DFT results

## trigonal MgZn5Se4Te2 (No. 157), (10-10)-oriented surface, 12.4 Å thick
hybrid DFT (HSE06) results
calculated smallest direct gap: 2.837 eV

## monoclinic BaLaCuS3 (No. 11), (010)-oriented surface, 8.1 Å thick
hybrid DFT (HSE06) results
calculated smallest direct gap: 2.564 eV

## Mg2CdS2Se (Cmc21)
HISS results
calculated smallest direct gap: 3.869 eV

## rhombohedral KTlCl2 (No. 160)
hybrid DFT (HSE06) results
calculated smallest direct gap: 4.894 eV

## monoclinic SrZrO3 (SZO) (No. 15), (001)-oriented surface, 11.1 Å thick
HSE12 results
calculated smallest direct gap: 5.169 eV

## rhombohedral Ga2AlBAs4 (No. 160)
hybrid DFT (HSE06) results
calculated smallest direct gap: 0.768 eV

## orthorhombic SrO2 (strontium peroxide) (No. 71), (100)-oriented surface, 10.5 Å thick
HISS results
calculated smallest direct gap: 4.078 eV

## orthorhombic SrCa2Te3 (No. 71), (010)-oriented surface, 12.8 Å thick
hybrid DFT (HSE06) results
calculated smallest direct gap: 2.568 eV